Calculated properties

1. Rh3Sc in I4/mmm: r²SCAN plasma energy 4.16 eV, Fermi-surface rms average of vF 3.71 ×10⁵ m/s, bulk resistivity × electron mean free path 11.6 ×10⁻¹⁶ Ω m², ωp,min 2.84 eV, maximum Drude plasma frequency 4.69 eV, figure of merit ρλ along the optimal transport axis 9.43 ×10⁻¹⁶ Ω m²
2. Fe3Y2Si in P63/mmc: r²SCAN maximum local spin magnetic moment μ_spin within a sphere 2.56 μ_B, energy of the lowest competing magnetic order relative to the lowest altermagnetic order -302 meV per magnetic atom
3. Al2GeO4 in Ama2: r²SCAN with spin–orbit coupling r2SCAN-calculated gap including spin-orbit effects 4.59 eV
4. AuBaGe2 in Cmcm: r²SCAN closest Au–Ge contact distance 2.61 angstrom, dNN(Ge–Ge) 2.61 angstrom, closest Ba–Ge contact distance 3.42 angstrom